Simulation summary

At the DFT-r2SCAN level, the (311) surface of Ta3Ni2Si (space group Fd-3m) (no spin) shows a surface energy of 2.83 J/m².
According to DFT-r2SCAN, a (20-21)-oriented MnFeGe surface (space group P-62m) (remark: perhaps lowered by a distortion) has a surface energy of 1.48 J/m².
According to DFT-PBEsol, the (111) surface of ScO (space group Fm-3m) has a surface energy of 1.42 J/m².
At the r2SCAN+rVV10 level, a (010)-oriented SiCl2 surface (space group Cmcm) shows a surface energy of 0.08 J/m².
At the DFT-r2SCAN level, a (311)-oriented Ni20Ga3B6 surface (space group Fm-3m) (no spin) shows a surface energy of 2.50 J/m².
At the r2SCAN+rVV10 level, a (100)-oriented rutile PbO2 surface shows a surface energy of 1.16 J/m².
According to DFT-r2SCAN, a (112)-oriented Sr5Ga2Ge surface (space group I4/mcm) has a surface energy of 0.50 J/m².
According to DFT-r2SCAN, a (103)-oriented SmCu2Si2 surface (space group I4/mmm) has a surface energy of 1.39 J/m².
According to DFT-r2SCAN, the (01-12) surface of WMoO6 (space group P3m1) (remark: may be polar) has a surface energy of 0.77 J/m².
At the r2SCAN+rVV10 level, the (012) surface of Tl2WO4 (space group P212121) shows a surface energy of 0.35 J/m².
According to DFT-r2SCAN, a (101)-oriented SO3 surface (space group P2_12_12_1) has a surface energy of 0.03 J/m².
At the DFT-r2SCAN level, the (0001) surface of BaPdPt2 (space group P63/mmc) shows a surface energy of 0.84 J/m².
At the r2SCAN+rVV10 level, the (10-10) surface of LaAlN2 (space group P3121) shows a surface energy of 2.05 J/m².
According to DFT-r2SCAN, a (10-11)-oriented ZrFe3 surface (space group R-3m) has a surface energy of 2.40 J/m².
At the DFT-r2SCAN level, a (221)-oriented CsCl-type TiFe surface (no spin) shows a surface energy of 3.25 J/m².
At the DFT-PBEsol level, a (001)-oriented Ta15C13 surface (space group Immm) shows a surface energy of 1.72 J/m².
According to DFT-r2SCAN, the (103) surface of YCuF4 (space group I41/a) (remark: perhaps lowered by a distortion) has a surface energy of 0.40 J/m².
According to DFT-r2SCAN, a (332)-oriented Ag3Ge2Si3P6 surface (space group I-43m) (remark: may be polar) has a surface energy of 1.06 J/m².
According to r2SCAN+rVV10, a (10-2)-oriented CaSb3S3Br5 surface (space group Pm) has a surface energy of 0.25 J/m².
At the r2SCAN+rVV10 level, a (100)-oriented GeNb2Te4 surface (space group P2_1/c) shows a surface energy of 0.17 J/m².
According to DFT-r2SCAN, the (001) surface of ScPt5Si (space group P4/mmm) has a surface energy of 1.97 J/m².
According to DFT-PBEsol, the (001) surface of Ta2W3Au2 (space group I4/mmm) has a surface energy of 1.78 J/m².
According to DFT-r2SCAN, a (20-1)-oriented MnSi2 surface (space group C2/m) (no spin) has a surface energy of 2.06 J/m².
At the DFT-r2SCAN level, a (3-1-21)-oriented ZnW6O12 surface (space group R-3) shows a surface energy of 1.57 J/m².
According to r2SCAN+rVV10, a (100)-oriented LiVIr2 surface (space group Fm-3m) has a surface energy of 3.47 J/m².
According to DFT-r2SCAN, a (110)-oriented LiCuZnSiS4 surface (space group Pc) has a surface energy of 0.39 J/m².
At the r2SCAN+rVV10 level, the (100) surface of Cu3SbS3 (space group Pnma) (remark: may be polar) shows a surface energy of 0.62 J/m².
At the DFT-r2SCAN level, the (001) surface of SrNd2Ga2O7 (space group P1) shows a surface energy of 1.27 J/m².
According to r2SCAN+rVV10, a (10-14)-oriented Sn7Ge24TcTe32 surface (space group R3m) has a surface energy of 0.36 J/m².
At the r2SCAN+rVV10 level, a (10-12)-oriented InGaS3 surface (space group P31c) shows a surface energy of 0.58 J/m².
At the DFT-r2SCAN level, a (010)-oriented WPt2 surface (space group Cmcm) shows a surface energy of 2.24 J/m².
At the DFT-r2SCAN level, the (111) surface of ScCu2Al (space group Fm-3m) shows a surface energy of 1.68 J/m².